Calculated properties

Crystal & Space group & Case & Theory & Remark & Ionization potential [eV] \\
\hline
scheelite-type CsTcO$_{4}$ & I4$_{1}$/a, no. 88 & (001)-oriented surface, 13.9 Å film & HSE06 & - & 8.49 \\
AgInTiS3 & Cmcm & (010) surface, 22.7 Å film & HISS & - & 4.57 \\
AsP3 & - & Pb substituting for As in a sheet, 1 in 12 & TASK & doubtful & 5.27 \\
In$_{2}$Te$_{5}$ & C2/m, no. 12 & 2D sheet, 2 layers & HSE06+D3 & - & 5.33 \\
PaCl$_{4}$ & I4$_{1}$/amd, no. 141 & (110)-oriented surface, 8.8 Å film & r2SCAN & - & 5.83 \\
InSb3S6 & P21/m & sheet, 2 layers & HSE06+D3(BJ) & doubtful: the cells may differ in a second way, such as a distortion that only some of them made, so their differences needn't come from the stated change & 5.75 \\
SnAt$_{2}$ & P6$_{3}$mc, no. 186 & 2D sheet, 3 layers & TASK & - & 5.36 \\
Mg$_{2}$Zn$_{3}$Se$_{4}$Te & R3m, no. 160 & (11-20)-oriented surface, 4.1 Å film & PBEsol & - & 5.83 \\
Pt3TeSe5 & - & sheet & r2SCAN & doubtful & 5.92 \\
PbSn$_{2}$SSe$_{2}$ & I4/mmm, no. 139 & (110)-oriented surface, 5.9 Å film & r2SCAN & - & 4.14 \\
InGeS$_{3}$ & - & neutral Ge-on-S antisite (site 3 of 3) in a sheet, 30-atom cell & r2SCAN & doubtful & 5.51 \\
Sr2HfSnO6 & I4/m & (100) surface, 8.5 Å film & PBEsol & - & 6.03 \\
Al$_{2}$Ge$_{2}$O$_{7}$ & P2$_{1}$/c, no. 14 & (010)-oriented surface, 14.4 Å film & PBEsol & - & 7.83 \\
Ag$_{4}$TeO$_{5}$ & I4/m, no. 87 & (001)-oriented surface, 3.9 Å film & r2SCAN & - & 6.03 \\
α-GaBr$_{2}$ & Pnna, no. 52 & (001)-oriented surface, 10.0 Å film & SOGGA & - & 6.57 \\
CaHgSn & P6$_{3}$mc, no. 186 & (11-20)-oriented surface, 9.6 Å film & r2SCAN & - & 3.61 \\
2H-CdI$_{2}$ & P-3m1, no. 164 & 2D sheet, 4 layers & rev-vdW-DF2 & - & 6.41 \\
BeZnS$_{2}$ & - & (010)-oriented film, about 12 Å thick ({10-10} on the underlying hexagonal axes) & HSEsol & - & 6.69 \\
SrAgBiSe3 & P21/m & (010) surface, 10.4 Å film & HLE17 & - & 6.69 \\
LiAlSe2 & Pna21 & (010) surface, 4.1 Å film & HSE06 & - & 6.66 \\
HgZn$_{2}$Te$_{3}$ & Imm2, no. 44 & (010)-oriented surface, 19.7 Å film & SCAN & - & 5.08 \\
Sr$_{2}$Cu$_{2}$HfSe$_{5}$ & C2/m, no. 12 & (010)-oriented surface, 8.0 Å film & HISS+SOC & - & 5.41 \\
Rb2PdF6 & Fm-3m & (111) surface, 9.9 Å film & rev-vdW-DF2 & - & 6.96 \\
Li3Ba2TaN4 & C2/c & (001) surface, 9.6 Å film & r2SCAN & - & 2.35 \\
Pb$_{2}$AuI$_{7}$ & P-1, no. 2 & (100)-oriented surface, 12.9 Å film & HSE06 & - & 6.48 \\
SnGeSTe & Pm, no. 6 & 2D sheet, 1 layer & r2SCAN & doubtful & 4.79 \\
W$_{2}$Mo$_{3}$S$_{4}$Se$_{6}$ & Cm, no. 8 & 2D sheet, 1 layer & HSE06+D3(BJ) & - & 5.84 \\
ScInS$_{2}$ & P6$_{3}$/mmc, no. 194 & (11-20)-oriented surface, 9.2 Å film & rMS-RPBEl & - & 4.04 \\
Ca$_{3}$SeC$_{3}$ & P-6m2, no. 187 & (11-20)-oriented surface, 4.0 Å film & r2SCAN & - & 3.08 \\
Cu$_{2}$ZrS$_{3}$ & P2$_{1}$/m, no. 11 & 2D sheet, 1 layer & rVV10 & - & 5.45 \\
Ca3Al2O6 & I4/mmm & (101) surface, 3.6 Å film & LDA & - & 5.83 \\
LiAlH$_{4}$ & I4$_{1}$/a, no. 88 & (001)-oriented surface, 13.0 Å film & HLE16 & - & 7.91 \\